Computed values

We ran r2SCAN+rVV10 on a freestanding (101)-oriented tetragonal ZrO₂ (P42/nmc) thin film with a thickness of 6 cation layers (indexed on a 3.6 × 3.6 × 5.2 Å cell, bare, doped with 2 Sm for Zr and 1 O vacancy per 45 Å² cell, dopants in the second cation layer) (remark: not checked against measurements) and found that its effective coordination number averaged over Sm sites is 7.7, its mean distance from Sm to its bonded neighbours is 2.369 Å, its average Bader charge of Sm is 2.16 e, its min. Sm–Sm pair distance is 3.61 Å, its minimum distance r_min from Sm to the O vacancy site is 4.03 Å and its mean bond-vector change far from the dopant atoms is 0.05 Å.